According to r2SCAN+rVV10, Cs2CeSnSe4 [P2/m] has a volume of 33.6 Å³ per atom.

At the r2SCAN meta-GGA level, ScRh6Ir [Fm-3m] shows a volume of 14.2 Å³ per atom.

At the r2SCAN meta-GGA level, monoclinic LuOF shows a volume of 13.3 Å³ per atom.

At the r2SCAN+rVV10 level, Bi1 Sb4 Y5 [R-3m, no. 166] shows a volume of 29.9 Å³ per atom.